We ran PBE on Ge1 O16 Si6 Sn1 (No. 69) and found that its average volume per atom is 8.8 Å3/atom. When C3 N5 Zr8 (No. 35) is calculated with PBE, the heat of formation is -1.49 eV/atom. When Sb substituting for Pb in TaPbS2 (P63/mmc) (1 in 8) is calculated with LDA, the length of lattice vector a is 3.300 angstrom, the lattice parameter c is 17.59 angstrom, the average nearest-neighbor distance at the 2-coordinate dopant site is 2.815 angstrom and the relative change in volume per atom is -0.375 %. We ran LDA on BN (P-6m2) (remark: doubtful) and found that its directionally averaged hole effective mass (harmonic mean) is 0.898 m_e. When Ca1 Se2 Te2 Y2 (No. 10) is calculated with PET-OMat-S+D3(BJ) (machine-learned potential), the average volume per atom is 30.5 Å3/atom. When the (11-20) surface of CdZnSe2 (P3m1) (6.3 Å film) is calculated with PBE, the surface formation energy is 0.24 J/m^2. When a slab model of the (110) surface of gallium antimonide (GaSb) (about 13 Å thick) is calculated with PBE, the calculated minimum direct band gap is 0.524 eV. We ran GLLB-SC on zinc dichloride (ZnCl2) (No. 166) and found that its calculated E_gap is 6.73 eV.